Computed values

ordered AlP0.2Sb0.8 (Cm), As_P, sublattice concentration 1/5 by r2SCAN meta-GGA => cell parameter a 7.388 Å, lattice parameter b 21.39 Å, lattice parameter c 4.270 Å, avg. dopant–NN distance (4 neighbors) 2.510 Å, volume change per atom 0.440 %
ScPdNi2 (P4/mmm), Ag_Pd, sublattice concentration 1/8 by DFT (PBEsol) => cell parameter a 3.791 Å, lattice parameter c 3.714 Å, avg. dopant–NN distance (12 neighbors) 2.683 Å, volume change per atom 0.478 %
LuPO4 (I4_1/a) by r2SCAN meta-GGA => cell parameter a 4.763 Å, lattice parameter c 11.00 Å
TiP-type MoC, Ti_Mo (site 1 of 2), sublattice concentration 1/16 by r2SCAN meta-GGA => cell parameter a 2.922 Å, lattice parameter c 11.34 Å, avg. dopant–NN distance (6 neighbors) 2.221 Å, volume change per atom 0.232 %
Y8Ge5Te (I-4), Si substituting for Ge (site 1 of 2), 1 in 10 by r2SCAN meta-GGA => cell parameter a 8.933 Å, lattice parameter c 8.820 Å, avg. dopant–NN distance (8 neighbors) 3.044 Å, volume change per atom -0.147 %
MoN (P3m1), In_Mo, sublattice concentration 1/18 by r2SCAN meta-GGA => cell parameter a 2.873 Å, lattice parameter c 2.862 Å, avg. dopant–NN distance (6 neighbors) 2.302 Å, volume change per atom 1.574 %
AlB2, (11-20) film, about 8 Å thick by DFT (PBEsol) => cell parameter a 3.253 Å, lattice parameter b 5.195 Å, average nearest-neighbor distance ⟨dNN⟩ 1.906 Å, height difference Δz between the highest and lowest atoms 6.399 Å
Sc3Co8Sn (P3m1), Zn_Co (site 1 of 4), sublattice concentration 1/24 by r2SCAN meta-GGA => cell parameter a 4.860 Å, lattice parameter c 8.140 Å, avg. dopant–NN distance (6 neighbors) 2.499 Å, volume change per atom 0.808 %